## beta-ZrSi in Cmcm, No. 63
r²SCAN+D3(BJ)-ATM results
density of states within about 0.2 eV of the Fermi level: 0.254 states/eV per atom
mean Fermi velocity: 5.137 10⁵ m/s